Computed values

Crystal	Space group	Functional	Result
Ca3LaPd2	Pmc21	r2SCAN	closest Ca–Pd contact distance 2.93 Å; closest La–Pd contact distance 3.06 Å
VCrP₂	#164	r2SCAN	shear modulus 103 GPa; Young's modulus (Y) 240 GPa; ν 0.16; ρ 4.84 g/cm³; K 114 GPa; universal anisotropy index (5G_V/GR + KV/KR − 6) 0.89